[HSE06@PBE] Mo3 S1 Se3 Te2, ultrathin sheet, +0.5% biaxial strain in its plane (remark: doubtful): ionization potential = 5.35 eV